Relaxed structures from a DFT study of the aqueous half-reaction [VOF3(OH)(H2O)]⁻ + e⁻ ⇌ [VOF3(OH)]²⁻ + H2O

They can include metastable forms and fragments. Learned potentials proposed many of the starting structures.

A dissolved species (3 F, 1 H, 2 O and 1 V atoms, charge -2, doublet), relaxed in B3LYP-D4 in a continuum of water:
7
pbc="F F F"
V 0.087 0.258 -0.278
F 1.38 0.034 1.135
F -1.006 -0.355 -1.737
F 1.556 -0.026 -1.458
O -0.308 1.83 -0.17
O -1.048 -0.836 0.812
H -0.66 -0.905 1.697

A dissolved species with 12 outer waters (3 F, 25 H, 14 O and 1 V atoms, charge -2, doublet), relaxed in B3LYP-D4 in a continuum of water:
43
pbc="F F F"
V -0.759 0.45 -0.766
F -0.553 1.539 0.83
F -0.351 -0.99 -2.009
F 1.018 1.069 -1.193
O -1.9 1.246 -1.563
O -1.488 -0.916 0.353
H -1.876 -0.629 1.205
O 0.305 -2.785 1.074
H -0.136 -3.358 1.72
H -0.379 -2.096 0.83
O 3.006 0.817 0.66
H 2.342 0.836 -0.062
H 2.667 0.132 1.287
O 1.167 2.928 4.233
H 2.005 2.74 4.682
H 1.408 3.051 3.278
O -2.627 -0.411 2.976
H -2.706 -1.291 3.372
H -1.771 -0.057 3.31
O -0.054 -0.049 -4.515
H 0.521 0.729 -4.331
H -0.165 -0.46 -3.628
O -2.542 0.924 -5.163
H -2.645 0.776 -6.114
H -1.641 0.573 -4.951
O 1.965 -1.018 2.463
H 1.455 -1.699 1.967
H 1.263 -0.448 2.855
O -0.11 0.632 3.309
H -0.257 0.975 2.397
H 0.28 1.395 3.795
O -2.834 -3.035 -0.708
H -2.065 -3.477 -1.114
H -2.421 -2.228 -0.306
O -0.068 -3.644 -1.607
H 0.16 -3.567 -0.657
H -0.156 -2.7 -1.868
O 1.49 2.105 -3.615
H 2.438 2.036 -3.806
H 1.39 1.765 -2.696
O 1.602 3.083 1.532
H 0.763 2.676 1.226
H 2.256 2.379 1.315

A dissolved species with 12 outer waters (3 F, 25 H, 14 O and 1 V atoms, charge -2, doublet), relaxed in B3LYP-D4 in a continuum of water:
43
pbc="F F F"
V -0.882 -1.268 -0.18
F 0.708 -0.999 0.886
F -2.116 -2.458 -0.94
F 0.363 -1.962 -1.448
O -1.352 0.23 -0.644
O -1.744 -1.669 1.477
H -1.387 -1.127 2.206
O -2.258 -4.209 2.24
H -2.068 -3.275 1.957
H -3.224 -4.265 2.258
O -4.377 -0.965 1.554
H -3.444 -1.298 1.514
H -4.252 -0.005 1.451
O 3.88 -2.139 -2.44
H 4.555 -2.823 -2.325
H 3.654 -1.854 -1.519
O 3.284 -1.337 0.109
H 3.549 -0.395 0.233
H 2.322 -1.326 0.309
O -1.266 1.087 -3.297
H -1.382 0.813 -2.359
H -1.19 2.053 -3.262
O -3.013 1.553 1.193
H -3.076 2.493 0.97
H -2.479 1.148 0.475
O 1.288 -0.099 -3.185
H 0.428 0.341 -3.366
H 1.046 -0.812 -2.553
O 0.068 2.591 -0.235
H -0.482 1.795 -0.415
H -0.54 3.344 -0.275
O -1.278 0.719 3.284
H -1.903 1.071 2.614
H -0.4 1.011 2.964
O 2.324 2.078 -1.811
H 2.029 1.266 -2.292
H 1.52 2.366 -1.326
O 3.701 1.388 0.479
H 3.28 1.65 -0.377
H 2.967 1.468 1.125
O 1.233 1.38 2
H 1.091 0.479 1.628
H 0.823 1.962 1.323

A dissolved species with 12 outer waters (3 F, 27 H, 15 O and 1 V atoms, charge -2, doublet), relaxed in B3LYP-D4 in a continuum of water:
46
pbc="F F F"
V 0.667 -0.817 0.222
F 1.944 0.616 -0.081
F 1.153 -1.523 -1.534
F -0.987 -1.846 0.077
O 1.514 -1.797 1.18
O -0.234 0.338 1.499
O -0.658 0.577 -1.412
H 0.357 1.027 1.849
H -1.346 1.061 -0.917
H -1.156 -0.078 -1.943
O 2.234 2.259 -2.17
H 1.451 2.83 -2.2
H 2.099 1.692 -1.375
O 3.514 -2.864 -1.777
H 2.652 -2.421 -1.621
H 3.9 -2.351 -2.52
O 1.877 -0.07 -3.682
H 1.551 -0.611 -2.927
H 1.996 0.822 -3.283
O -0.56 4.092 0.66
H -0.451 4.364 -0.264
H -1.222 3.355 0.633
O -2.172 1.892 0.623
H -2.926 1.754 1.237
H -1.462 1.286 0.989
O 1.671 2.711 1.654
H 1.871 2.025 0.983
H 0.922 3.222 1.271
O -1.896 -0.597 3.37
H -1.271 -0.227 2.683
H -2.26 -1.404 2.939
O -2.018 -1.714 -2.384
H -1.723 -1.906 -1.464
H -2.982 -1.641 -2.329
O -3.924 1.191 2.712
H -4.7 0.663 2.469
H -3.252 0.53 3.015
O 4.343 -1.221 -3.939
H 3.478 -0.737 -3.888
H 5.006 -0.579 -3.643
O -2.647 -2.835 1.895
H -2.052 -2.51 1.177
H -3.539 -2.795 1.519
O 0.579 -2.118 3.874
H -0.263 -1.621 3.86
H 0.921 -2.021 2.962

A dissolved species with 12 outer waters (3 F, 27 H, 15 O and 1 V atoms, charge -2, doublet), relaxed in B3LYP-D4 in a continuum of water:
46
pbc="F F F"
V -0.524 0.159 -1.104
F 0.322 1.883 -1.153
F 0.328 -0.223 -2.808
F -1.81 -1.225 -1.467
O 0.497 -0.649 -0.114
O -1.803 0.893 0.15
O -2.006 1.301 -2.761
H -1.423 1.638 0.659
H -2.793 1.605 -2.259
H -2.351 0.58 -3.327
O -0.289 -1.398 3.622
H 0.286 -0.647 3.335
H -0.165 -1.491 4.578
O -2.666 -0.763 2.128
H -1.883 -0.981 2.67
H -2.325 -0.182 1.398
O 2.448 3.053 -0.112
H 1.661 2.607 -0.514
H 3.002 3.311 -0.863
O 3.6 1.156 1.547
H 3.268 1.871 0.953
H 3.604 0.356 0.969
O -4.044 1.805 -0.898
H -4.156 2.723 -0.611
H -3.237 1.47 -0.403
O -2.873 -1.183 -3.92
H -2.068 -1.309 -4.47
H -2.547 -1.34 -3.004
O 3.273 -1.051 -0.119
H 2.309 -0.893 -0.219
H 3.314 -1.862 0.439
O -0.318 -1.352 -5.086
H -0.175 -0.694 -5.782
H -0.028 -0.908 -4.248
O 1.017 0.59 2.318
H 0.794 0.16 1.461
H 1.978 0.804 2.218
O -0.59 2.794 1.982
H 0.021 2.044 2.188
H -1.186 2.844 2.743
O 0.391 -2.972 1.414
H 0.38 -2.202 0.803
H 0.14 -2.575 2.276
O 3.105 -3.335 1.484
H 2.117 -3.259 1.524
H 3.406 -3.151 2.386
